Simulation summary

formula & symmetry & theory & remark & mean electron effective mass [electron masses] \\
\hline
hexagonal K1 Lu1 Po2 & P6$_3$/mmc & PBEsol & - & 0.42 \\
monoclinic Ba4 Br1 I4 P1 & C2/m & r2SCAN & doubtful & 0.55 \\
Au2SiTe3 & Cmc21 & r2SCAN+D3(BJ) & - & 0.31 \\
tetragonal Ga1 Ge1 Na1 Se4 & I$\bar{4}$ & r2SCAN & - & 0.37 \\
tetragonal I1 Li4 N1 & P4/nmm & LAK & - & 0.34 \\
monoclinic ordered Sr$_2$Sn$_{0.5}$Ge$_{0.5}$O$_4$ & C2/m & LDA & - & 0.38 \\
Na2ThAs2 & P-3m1 & PBEsol & - & 0.52 \\
orthorhombic As1 Cs2 P1 Si1 & Ima2 & PBEsol & - & 0.54 \\
orthorhombic B1 Ga2 N5 Y2 & Imm2 & r2SCAN & - & 0.24 \\
Na2Al2P2S & C2/m & PBEsol & doubtful & 0.53 \\
orthorhombic Br2 Cu1 Li4 N1 & Immm & PBEsol & doubtful & 0.39 \\
tetragonal N2 Ti1 Zn1 & I$\bar{4}$2d & HLE17 & - & 0.93 \\
tetragonal Au2 Si1 Te4 Zn1 & I$\bar{4}$2m & HSE06 & doubtful: the gap is so narrow that the bands may be inverted & 0.04 \\
monoclinic Ag2 Cu1 Rb1 Se1 Te1 & Cm & r2SCAN & - & 0.46 \\
CsRbK2O4 & C2 & SCAN+rVV10 & - & 0.96 \\
triclinic B2 Ba2 Ca1 S2 Se4 & P$\bar{1}$ & r2SCAN & doubtful & 0.95 \\